Computed values

- the gas-phase dissociative electron attachment e⁻ + Mo(MeCp)(CO)2(NO) → Mo(CO)2(NO)⁻ + MeCp: r2SCAN-D4//ωB97X-D3(BJ) (remark: not checked against measurements) thermodynamic energy threshold E_thr at 0 K 3.05 eV